DFT results

compound	space group	functional	result
Fe$_{5}$Al$_{3}$	No. 65	DFT-r2SCAN	unscreened Drude plasma energy 5.23 eV; lowest unscreened intraband plasma energy over electric-field directions 4.87 eV; position of the lowest plasmon resonance 18.69 eV; opaque-surface solar absorptance α$_{sol}$ 41 %; visible transmittance T$_{vis}$ at a film thickness of 10 nm 26 %; hyperbolic window width 0.00 eV
AgAu$_{6}$Zn$_{5}$	No. 65	DFT-r2SCAN	unscreened Drude plasma energy 8.44 eV; lowest unscreened intraband plasma energy over electric-field directions 8.01 eV; localised surface plasmon Q factor (−ε$_{1}$/ε$_{2}$) for 633 nm light 2.3; opaque-surface solar absorptance α$_{sol}$ 17 %; visible transmittance T$_{vis}$ at a film thickness of 10 nm 36 %; hyperbolic window width 0.00 eV